Simulation summary

ZnLiPSe$_{4}$ (space group I-4, No. 82); MACE-MPA-0 (machine-learned potential); B$_{0}$ 23 GPa
BiIn$_{2}$SbSe$_{4}$Te$_{2}$ (space group Cm, No. 8); rVV10; B$_{0}$ 34 GPa
CrAl2Ga2 (space group Fmmm); HISS; B$_{0}$ 108 GPa
Al$_{5}$N$_{4}$As (space group Imm2, No. 44); PET-OMat-S (machine-learned potential); B$_{0}$ 147 GPa
CuNiIrBa (space group R3m, No. 160); PBEsol; B$_{0}$ 89 GPa
AgPt$_{2}$Pd$_{2}$La (space group Imm2, No. 44); PBEsol; B$_{0}$ 159 GPa
Nb2MnRu (space group Fm-3m); HSE06; B$_{0}$ 248 GPa
ordered Ga$_{0.25}$Al$_{0.75}$As$_{0.75}$Sb$_{0.25}$ (space group Cm, No. 8); PBEsol; B$_{0}$ 66 GPa
SrGaTlS4 (space group P4/nbm); PBEsol; B$_{0}$ 36 GPa
BiLaNa$_{2}$SeS$_{3}$ (space group Pm, No. 6); PBEsol; B$_{0}$ 41 GPa
In$_{2}$BaS$_{2}$Se$_{2}$ (space group Cccm, No. 66); MACE-MPA-0 (machine-learned potential); B$_{0}$ 27 GPa
Al$_{2}$GaPAs$_{2}$ (space group I-4m2, No. 119); PBEsol; B$_{0}$ 76 GPa
Al$_{3}$P$_{2}$As (space group P6$_{3}$mc, No. 186); PBEsol; B$_{0}$ 82 GPa
Zr2Ta2SiGe (space group Cmcm); PBEsol (remark: doubtful: it relaxed to a cell whose proportions differ from the given one's by over 8%); B$_{0}$ 164 GPa
Hg$_{2}$CdSTe$_{2}$ (space group P3m1, No. 156); PET-OMat-S (machine-learned potential); B$_{0}$ 38 GPa
PdY$_{2}$N$_{2}$ (space group I4/mmm, No. 139); PBEsol; B$_{0}$ 156 GPa